Crystal, Symmetry, Functional, Result
vacancy-ordered double perovskite cesium hexachlorotellurate(IV), -, DFT-LDA, m_e* 0.58 m₀
ZrTiN, Pmn21, DFT (PBEsol), longitudinal sound speed in the polycrystalline material 7.438 km s⁻¹; shear sound speed (polycrystalline) 4.149 km s⁻¹; Debye temperature (elastic) 572.3 K